Simulation summary

Task: estimate the r2SCAN (our DFT code, four layers) result for oxygen on the (0001) face of technetium subjected to -1.5% strain.
Answer: O adsorption energy at 1/4 ML -3.66 eV, O adsorption energy from 1/4 to 1/2 ML -3.43 eV, O adsorption energy from 1/2 to 1 ML -2.87 eV, change in work function at 1/4 ML 0.34 eV and upright O vibration at 1/4 ML 538 cm⁻¹

Q: What does CCSD(T) (PySCF, jul-cc-pV(D+d)Z) give for the insertion of Al(CH3) into the H3C–SiH3 bond?
A: The insertion barrier is 148.20 kJ/mol, the reaction energy is -95.54 kJ/mol and the singlet-triplet gap of the attacker is 198.09 kJ/mol.

Q: What does PET-MAD (a learned potential) give for B hopping along Si³⁺-O-C(for Si³⁺) at a Si(110)/SiO2 interface, model E (across 21: Si-O-Si 139°) with charge +1?
A: The formation energy relative to the atom in crystalline Si and a host with the same charge is 1.86 eV and the energy change in the hop is -2.08 eV.

Q: What does a tunnelling model on r2SCAN (VASP, relaxed) give for As for Si in plane 5 (site 1, with 4 Si as neighbours) at a contact of amorphous Ti0.50Si0.50 on Si, wide sample 1?
A: The log10 of the contact resistivity in Ω cm² is -9.51.

Q: What does CCSD(T) at the basis limit give for the insertion of AlCl into H3Ge-Cl?
A: The binding energy of the complex is 16.14 kJ/mol, the insertion barrier is 56.96 kJ/mol and the reaction energy is -183.48 kJ/mol.

Q: What does LDA (CP2K, on a learned potential's structure) give for a Σ13(510) Mo grain boundary with S and O at interstitial sites 1 and 2, respectively?
A: The specific resistance is 1.096 fΩ m².

Q: What does HSE06 (VASP, unrelaxed) give for the phosphorus impurity occupying germanium site 4 in plane 4, surrounded by 1 Ge and 3 Si, at an amorphous Ti0.33(Si,Ge)0.67 contact on Si0.5Ge0.5 (sample 2)?
A: The segregation energy from the bulk is -0.538 eV and the shift of the electron barrier is -1.06 eV.

Q: What does PET-MAD (a learned potential) give for Ge hopping along Si⁰-Ge(for Si¹⁺)-O at a Si(110)/SiO2 interface, model D (entry 16: Si-Si 2.34 Å, Si-O-Si 128°)?
A: The formation energy relative to the atom in crystalline Si is 3.55 eV and the energy change in the hop is -1.28 eV.

Q: What does PET-MAD (a learned potential) give for Te hopping along Si⁰-Si³⁺-O at a Si(110)/SiO2 interface, model D (entry 49: Si-Si 2.41 Å, Si-O-Si 145°)?
A: The energy change in the hop is 3.32 eV and the migration barrier is 3.78 eV.

Q: What does OrbMol (a learned potential, on PBE0 structures) give for the insertion of SiCl2 into H3Ge-OH?
A: The binding energy of the complex is 69.92 kJ/mol, the insertion barrier is -25.35 kJ/mol and the reaction energy is -226.98 kJ/mol.

Task: estimate the PET-MAD (a learned potential) result for O2 on Zn(0001) at zero precoverage.
Answer: O2 dissociation barrier 0.00 eV and O2 dissociative adsorption energy -5.55 eV

Task: estimate the r2SCAN (VASP, relaxed, force limit: 0.01, spin orbit: False) result for substitutional Sn on Si site 1 of plane 3, with 4 Si nearest neighbors, in sample 11 of an amorphous Ti0.50Si0.50 contact to Si.
Answer: segregation energy from the bulk 0.0577 eV, shift of the electron barrier -0.0259 eV and volume added by the dopant 7.12 Å³